Task: estimate the r²SCAN ΔSCF on r²SCAN+rVV10 geometries result for a C atom (bonded to 3 C and Ru; one of 2 alike) of intact adsorbed Ru(EtCp)2 on fluorine-terminated m-HfO2(001) with a bridging F density of 7.6 nm⁻² (surface coverage 0.95 nm⁻²) (remark: its lab check passed, but had no case like this; one of several forms of this termination; the surface is metastable, as it has a lower form).
Answer: core-level C 1s binding energy (from the vacuum level of the adsorbate-free surface, calibrated to one measured line) 290.01 eV

Q: What does r²SCAN ΔSCF on r²SCAN+rVV10 geometries give for a C atom (in C4H12N, which has no bond to the surface; bonded to 2 H, N and C; one of 2 alike) of reacted HNEt2 (turned into C4H12N (with H from the slab, with no bond to the surface)) on α-quartz SiO2(0001) with 9.7 geminal silanols per nm² (coverage 0.70 per nm²) (remark: its lab check passed, but had no case like this; other products may be lower)?
A: The core-level C 1s binding energy (from the vacuum level of the adsorbate-free surface, calibrated to one measured line) is 292.45 eV.